Mg/Mo co-substituted Pca2₁ ZrO2 (Mg on 6.25% of cation sites, Mo on 6.25% of cation sites), stress-free, one quasi-random Zr28Mg2Mo2O64 cell, uniform polarization reversal with oxygen crossing the cation planes, through Pbcm | r2SCAN+rVV10 | mean travel of the anions relative to the cations 0.720 Å | effective charge of an anion over its travel -1.99 e
interstitial hydrogen in amorphous indium tungsten zinc oxide (In:W:Zn = 3:1:2), 18 sampled sites that can trap electrons, Fermi level at the conduction band minimum | HSE06 (remark: a learned potential made the glass; not checked against measurements; single trapped electrons weren't searched, and may be lower in hybrids) | share of sites whose stable charge is +1 67 % | share of sites whose stable charge is -1 33 %